First-principles data

Tl2Ni3PtS6 [P-3m1] / r2SCAN / calculated minimum direct band gap: 0.84 eV / calculated band-gap energy (incl. SOC): 0.52 eV
silver hexaselenohypodiphosphate [No. 19] / HSE06 / calculated minimum direct band gap: 1.87 eV / calculated band-gap energy (incl. SOC): 1.86 eV